orthorhombic TiHf$_{2}$NbC$_{4}$ in Pmm2, in the TiTa$_{2}$NbC$_{4}$ lattice by optPBE-vdW => density of states within about 0.2 eV of the Fermi level 0.233 states/eV per atom